Formula, Case, Method, Remark, Result
(CH3)3CNH2 adsorbed on Ru(0001) with a precoverage of 2.0 CH2CHCHCH2 nm⁻², surface cell area 1.02 nm², r²SCAN+rVV10//rev-vdW-DF2, the same calculation in rev-vdW-DF2 missed its lab check on clean surfaces, "adsorption energy E_ads (negative = bound) -1.17 eV; E_ads − E_ads(clean surface), positive if weaker 0.48 eV"
Si2H6 on Ir(111) with 1.9 hfac nm⁻² preadsorbed, "1.61 nm² cell, hfac: hexafluoroacetylacetonate", r²SCAN+rVV10//rev-vdW-DF2, "the same calculation in rev-vdW-DF2 missed its lab check on clean surfaces; an adsorbed state may be short-lived; only a state on top of the layer, and a chemisorbed one may have been missed; it may split as it lands", adsorption energy E_ads (negative = bound) -0.38 eV
SiH4 on Rh(111) with 1.3 hfac nm⁻² preadsorbed, "1.57 nm² cell, hfac: hexafluoroacetylacetonate", optB88-vdW//rev-vdW-DF2, "the same calculation in rev-vdW-DF2 missed its lab check on clean surfaces; an adsorbed state may be short-lived; only a state on top of the layer, and a chemisorbed one may have been missed; it may split as it lands", adsorption energy E_ads (negative = bound) -0.22 eV
I-precovered Mo(321) (5.4 I per nm²) with adsorbed HI, surface cell area 1.11 nm², RPBE//rev-vdW-DF2, the same calculation in rev-vdW-DF2 missed its lab check on clean surfaces, adsorption energy E_ads (negative = bound) 0.16 eV